zinc-blende SiGe (space group F-43m), Pt on Si's site, an ordered alloy, charge +1, spin 1/2, about C3v symmetry, nucleus: Ge with 3 Si at 2.39 to 2.40 Å and 1 Pt at 2.42 Å, 2.42 Å from the atom with the most spin by r2SCAN on HSE06 geometries (remark: sensitive to the k-mesh) → spin density integrated over the atom's Voronoi cell 0.197 electrons
4H-SiC, Mg substitutional on Si neighboring a native C interstitial, 4H polytype, charge -1, spin 1/2, on the quasi-cubic site of Si, about Cs symmetry, nucleus: C with 4 Si at 1.88 to 1.91 Å, 2.7 Å from the atom with the most spin, mean of 2 alike by r2SCAN on HSE06 geometries → spin density integrated over the atom's Voronoi cell 0.050 electrons
HfZrO4 (space group Pc), Si substitutional on Hf neighboring a Ta substitutional on Hf, polar orthorhombic phase, Hf and Zr in alternate (001) planes, charge 0, spin 1/2, about C1 symmetry, nucleus: Si with 4 O at 1.64 to 1.69 Å, part of the defect, 4.16 Å from the atom with the most spin by DD-PBE0 on HSE06 geometries (remark: this charge is never the stable one) → spin density integrated over the atom's Voronoi cell 0.000 electrons
orthorhombic HfO2 (space group Pca2_1), La substitutional on Hf neighboring a La substitutional on Hf, charge -1, spin 1/2, about C1 symmetry, nucleus: Hf with 7 O at 1.99 to 2.23 Å, 2.2 Å from the atom with the most spin by PBEsol on HSE06 geometries (remark: this charge is never the stable one; the defect's images may have set the spin's place; the electron may be partly the host's own) → spin density integrated over the atom's Voronoi cell -0.010 electrons